Calculated properties

## In4P3Te [Pm-3m]
DFT (LDA) results
remark: doubtful: the cell and its end members may not have kept one structure
formation energy referenced to the Fm-3m phases of InTe and InP: 86.52 meV/atom

## In2PTe [P4/mmm]
DFT (LDA) results
remark: doubtful: the cell and its end members may not have kept one structure
formation energy referenced to the Fm-3m phases of InTe and InP: 118.8 meV/atom